Calculated properties

LiC32O4N2H33 (P1) | r2SCAN+D4 | tensile modulus 14 GPa
Hg₄Cd₅ZnTe₂S₈ (C2, No. 5) | a fit to the RPA's screening (on r2SCAN's bands) | inverse range of the dielectric screening 1.19 Å⁻¹
Cu₁₁MnAs₄S₁₃ (I4̄, No. 82) | r2SCAN | enthalpy of formation -0.34 eV atom⁻¹
YCo₃Ga₂ (Cmmm, No. 65) | r2SCAN | enthalpy of formation -0.29 eV atom⁻¹
CoNiPt (P2/m, No. 10) | r2SCAN | largest atomic magnetic moment 2.12 μ_B | volume magnetization μ_0M 0.99 T | magnitude of the spin polarization at the Fermi level 64 % | energy of the lowest non-ferromagnetic order relative to the ferromagnetic state 58 meV per magnetic atom
B₂TeO₆ (P1̄, No. 2), scheme: MBD, parts: layers | HSE06 without dispersion (on r2SCAN+D4's structures) | exfoliation energy (HSE06, no vdW correction) -2.0 meV/Å²
K₅TlBi₄S₁₀ (R3̄m, No. 166) | G0W0 with spin-orbit coupling | computed band-gap energy 1.83 eV
Ba6Zn2Ta3WO18 (I4/mmm) | r2SCAN | net magnetic moment μ 0.00 μB/atom
Sb₃Te₂S₂ (C2/m, No. 12) | r2SCAN+rVV10 | enthalpy of formation -0.10 eV atom⁻¹
SrAg₂GeS₄ (I4̄2m, No. 121) | HSE06 with spin-orbit coupling where it matters, at 300 K | m*_DOS,h (HSE06) 0.50 mₑ
NaBiTeS (P4/nmm, No. 129) | r2SCAN+rVV10 | bulk modulus B_0 36 GPa
W₄Ni₂Rh₃Ir₇ (101) surface (Pm, No. 6), spin-unpolarized | r2SCAN | specific surface energy 3.17 J/m^2